Crystal  Symmetry  System  Theory  Mean electron mass [m_e]  expt.
NaAuH<sub>2</sub>S<sub>2</sub>  Pm  cell parameters taken from NaAgH<sub>2</sub>S<sub>2</sub>  SCAN  0.23  -
anatase TiO<sub>2</sub>  I4<sub>1</sub>/amd  strained +2.25% in shear between [001] and [100]  HSE06 hybrid DFT  0.61  unstrained TiO2 (anatase, I41/amd): electron mass 1 m_e (smallest effective mass, slightly oxygen-deficient)
CO<sub>2</sub>  R-3c  -  r2SCAN+rVV10  0.70  -
Ba<sub>6</sub>TiO<sub>8</sub>  Fm-3m  -  DFT (PBEsol)  0.63  -